Simulation summary

SnAl$_2$Si$_3$O$_{11}$ (P1) | MS1 | theoretical direct band gap: 2.826 eV
Ga$_2$CdGeO$_6$ (P$\bar{3}$m1) | TASK | theoretical band gap: 0.46 eV
Ru$_4$FeMnTa$_2$ (I4/mmm) | PET-OMat-S (machine-learned potential) | Debye temperature Θ$_D$ from the average sound velocity: 382.4 K
AlGa$_2$N$_2$P (Imm2), biaxial ε$_∥$ = +1.5%, (100) plane | PBEsol | E(ε) − E(0): 5.807 meV atom⁻¹ | average in-plane normal stress (+ tensile, − compressive): 4.575 GPa
Rb2K3NaF6 (C2) | HSE06 | theoretical band gap: 7.08 eV
AlV$_3$ (P4/mmm) | r2SCAN+SOC | ΔE$_f$: -0.19 eV atom⁻¹
Pt2PdSn (Pmmm), on the lattice of Pt2PdAl | HSE06 | theoretical band gap: 0.00 eV
PbIn$_2$CaIBr$_5$ (P1) | r2SCAN | highest Γ-point phonon frequency of the simulation cell: 188.5 cm⁻¹ | mixing energy relative to CaIn$_2$PbBr$_6$ and CaIn$_2$PbI$_6$ in the R3 structure: 0.948 meV atom⁻¹
GeAs$_2$Te$_4$ (R$\bar{3}$m), biaxial ε$_∥$ = +2.4%, (0001) plane | LDA | average volume per atom: 27.2 Å³ per atom
TaAu$_3$SSe$_3$ (R3m) | HLE16 | CBM effective mass: 1.81 m_e
Ag$_2$Pt$_5$Pd (Immm), +0.8% strain applied along the [001] axis | PET-OMat-S (machine-learned potential) | average volume per atom: 16.0 Å³ per atom
hcp Sr (P63/mmc) | HSE06 (remark: doubtful: it includes the strain energy of another functional's geometry) | energy relative to the face-centred cubic (fcc) structure: 7.28 meV atom⁻¹
Cu$_2$HfSc$_2$ (P$\bar{3}$m1) | LDA | ΔE$_f$: -0.02 eV atom⁻¹
TiZrNb$_2$N$_4$ (P3m1), using the Hf$_2$ZrTiN$_4$ cell parameters | vdW-DF3-opt2 | N(E) within ~0.2 eV of E$_F$: 0.350 states/eV per atom
PbSrLi$_2$Sb$_2$ (P$\bar{3}$m1) | TASK | strong optical absorption onset E$_{onset}$ at 10 μm⁻¹: 1.625 eV | power reflection coefficient at 589 nm: 49.43 % | index of refraction n for 589 nm light: 5.094 | 589 nm extinction coefficient: 1.777 | index of refraction n for 193 nm light: 1.298 | 193 nm extinction coefficient: 1.502
Ge$_7$C (Amm2), biaxial ε$_∥$ = -1.6%, (001) plane | HSE06 | average volume per atom: 19.6 Å³ per atom